First-principles data

compound & space group & system & functional & remark & total spin magnetic moment of the cell [μB] & largest on-site spin moment [μB] \\
\hline
3R-silver indium oxide & - & hafnium at the silver position, 1/7 substitution & BLYP & doubtful & 0.483 & 0.239 \\
WSnS$_4$ & P-3m1 & phosphorus at the sulfur position (site 3 of 4), 1/24 substitution & rVV10 & doubtful & 0.360 & 0.088 \\
Y$_3$MoO$_6$ & R-3 & titanium at the yttrium position, 16.7% Ti doping & rev-vdW-DF2+U & - & 7 & 2.562 \\
YSc4AlN6 & Pmm2 & neutral Y vacancy, 48-atom cell & N12 & doubtful: the moment doesn't fit the electron count, so bands are partly filled on this k-mesh & 1.393 & 0.296 \\